DFT results

Sn6Si3Ge [Cm]; PBEsol; energy of mixing ΔE_mix (reference states: Sn₃Si₂ and Sn₃Ge₂, both in space group Imm2): 1.094 meV atom⁻¹